DFT results

We ran DFT (LDA) on perovskite SrZrO3 with 6 Ba for Sr in 8 formula units (one quasi-random cell, stress-free) (remark: not checked against measurements) and found that its relative energy ΔE referenced to 0.25 perovskite SrZrO3 and 0.75 perovskite BaZrO3 is 43.3 meV per formula unit.